Computed values

With PBE+D3(BJ), we obtain for a (1 1 0) slab of zinc-blende InP (8.4 Å thick) an electron affinity (EA) of 4.1 eV. Experiment gives it an electron affinity of 4.38 eV (single crystal, (110) face, photoelectric threshold minus gap). Calculations on a (1 1 0) slab of sphalerite-type ZnTe (12.7 Å thick) with DFT-LDA yield an electron affinity (EA) of 3.6 eV. In experiments on ZnTe (F-43m), the electron affinity is 3.5 eV (approximate value).